Computed values

Within GW (G0W0 from HSE06), C3H5N9 (P-1) is found to have a calculated band gap of 6.7 eV.
Within PBEsol, Ba2PtFeZn6 (Fm-3m) (at 4 GPa) is found to have a calculated band gap of 0.0 eV.
triclinic Sn4SeS5Te2 (P1) was studied in v2-sregTM (remark: doubtful: the gap is so narrow that the bands may be crossed or inverted), where its calculated band gap equals 0.1 eV.
Within LC-ωPBE, C3H7NO2 (P-1) is found to have a calculated band gap of 13.0 eV.
Within HSE06, tetragonal zirconium indium nitride Zr6In2N (P4/mmm) (lattice parameters set to Ti6In2N values) is found to have a calculated band gap of 0.0 eV.
tetragonal lithium strontium gold oxide LiSr2AuO4 (P4/mmm) was studied in LDA, where its calculated band gap equals 1.3 eV.
tetragonal intermetallic BaMgCu (P4/nmm) (+2% (001) biaxial strain) was studied in MS2, where its calculated band gap equals 0.0 eV.
Within optB86b-vdW, cubic cesium gallium chloride CsGaCl3 (Pm-3m) is found to have a calculated band gap of 0.0 eV.
hexagonal intermetallic PuNi5 (P6/mmm) was studied in PBEsol, where its calculated band gap equals 0.0 eV.
Within rev-vdW-DF2, orthorhombic intermetallic Zr6MoCu (Pmmm) is found to have a calculated band gap of 0.0 eV.
rhombohedral CdPbSTe (R3m) (at p = 0.5 GPa) was studied in HSE06, where its calculated band gap equals 0.6 eV.
NbMo3Se6Te2 (P3m1) (at 2 GPa) was studied in LDA, where its calculated band gap equals 0.0 eV.
Within SCAN, TiCr6Ge6 (P6/mmm) is found to have a calculated band gap of 0.0 eV.
FePt4Pd (P4/mmm) (spins up-up-down) was studied in LDA, where its calculated band gap equals 0.0 eV.
hexagonal NbP2 (niobium diphosphide) (P6/mmm) was studied in HSEsol, where its calculated band gap equals 0.0 eV.
Within r2SCANh, orthorhombic Bi2O2S (bismuth oxysulfide) (Pnnm) is found to have a calculated band gap of 1.7 eV.
Within r2SCAN+D3(BJ), rhombohedral intermetallic Pd6Cd (R-3) is found to have a calculated band gap of 0.0 eV.
Within HSE06+D3(BJ), C6H4BCl3N2Se (C2/m) (at 6 GPa) is found to have a calculated band gap of 1.9 eV.
Within r2SCAN-L, hexagonal lutetium nickel aluminum germanide Lu3NiAl3Ge2 (P-62m) (lattice parameters set to Y3NiAl3Ge2 values) is found to have a calculated band gap of 0.0 eV.
Zr3TiCo4Ge4 (Pm) (+2.4% uniaxial strain along [100], other dimensions held) was studied in r2SCAN, where its calculated band gap equals 0.0 eV.
monoclinic copper platinum cobalt oxide CuPtCo2O4 (P2/c) was studied in PBEsol+DMFT, where its calculated band gap equals 0.0 eV.
MgCuSTe (P4/mmm) (at 1.5 GPa) was studied in MS-B86bl, where its calculated band gap equals 0.0 eV.
orthorhombic InB3AsSb3 (Pmm2) was studied in HSE06, where its calculated band gap equals 0.0 eV.
Within PBEsol, orthorhombic Ba3Ge2Si2 (Immm) (+2.25% (001) biaxial strain) is found to have a calculated band gap of 0.0 eV.
V3ReS6Se2 (Imm2) (on the lattice of Ta3ReS6Se2) was studied in PBEsol+DMFT, where its calculated band gap equals 0.0 eV.
Within HSE06, TaWCo6 (Pmm2) (+2% biaxial strain in the (001) plane, other dimensions held) is found to have a calculated band gap of 0.0 eV.
CsCuAs (C2/m) (-0.5% biaxial strain in the (100) plane) was studied in r2SCAN, where its calculated band gap equals 0.0 eV.
monoclinic intermetallic Pd3Cu2In2 (C2/m) was studied in LDA, where its calculated band gap equals 0.0 eV.
Within HSE06+D3(BJ), monoclinic C6N6Te3 (P2_1/m) (lattice parameters set to C6N6Se3 values) (remark: doubtful: the k-points may have missed a band edge, or a crossing of bands) is found to have a calculated band gap of 0.7 eV.
Within HSE03, tetragonal intermetallic Mn4Co5 (I4/mmm) is found to have a calculated band gap of 0.0 eV.
Cm3CdO4 (R-3m) was studied in HISS (remark: doubtful), where its calculated band gap equals 0.0 eV.
Within PBEsol, monoclinic cadmium mercury selenide Cd3HgSe4 (Pm) (-3.6% (100) biaxial strain) (remark: doubtful: the gap is so narrow that the bands may be crossed or inverted) is found to have a calculated band gap of 0.0 eV.